CdSnO3 (space group R32, no. 155), P = 5 GPa / DFT (PBEsol) / reciprocal of the direction-averaged inverse hole effective mass 1.534 m_0
MgZnO2 (space group R-3m), +2.4% shear strain between [11-20] and [1-100] / DFT (PBE) / reciprocal of the direction-averaged inverse hole effective mass 1.193 m_0 / elastic strain energy 1.672 meV/atom / shearing stress (τ) 2.259 GPa
BaGa2O4 (space group Cc, no. 9) / DFT (PBEsol) / reciprocal of the direction-averaged inverse hole effective mass 1.395 m_0
Mg3ZnGe2Si2N8 (space group P1, no. 1) / r2SCAN meta-GGA / reciprocal of the direction-averaged inverse hole effective mass 1.534 m_0
Cu3TaAs2I2 (space group Cmm2, no. 35), (010) biaxial strain, ε∥ = +1.5%, ε⊥ = 0 / r2SCAN meta-GGA / reciprocal of the direction-averaged inverse hole effective mass 0.454 m_0
B12PbSn (space group P4/mmm, no. 123), P = 6 GPa / PW91 (remark: doubtful) / reciprocal of the direction-averaged inverse hole effective mass 0.405 m_0
Li5AgO2S (space group P4/mmm, no. 123), +1.5% uniaxial strain parallel to [100] / r2SCAN meta-GGA / reciprocal of the direction-averaged inverse hole effective mass 1.148 m_0
Mg2SnGeO6 (space group R3, no. 146) / DFT (PBE) (remark: doubtful) / reciprocal of the direction-averaged inverse hole effective mass 1.957 m_0
Al3PAs2 (space group I-4m2, no. 119) / DFT-LDA / reciprocal of the direction-averaged inverse hole effective mass 0.273 m_0 / VRH shear modulus G 44.94 GPa / VRH Young's modulus 113.3 GPa / C11 148.0 GPa / C12 30.98 GPa
InAlS3 (space group Cm, no. 8) / PBE+D3(BJ) / reciprocal of the direction-averaged inverse hole effective mass 0.795 m_0
Sr2ScNbO6 (space group Pmm2), on the lattice of Ba2ScNbO6 / DFT (PBE) / reciprocal of the direction-averaged inverse hole effective mass 1.599 m_0
Ge3Si7 (space group R3m, no. 160) / GFN1-xTB (tight binding) / reciprocal of the direction-averaged inverse hole effective mass 0.207 m_0 / VRH shear modulus G 43.04 GPa / VRH Young's modulus 109.7 GPa / C11 145.5 GPa / C12 53.34 GPa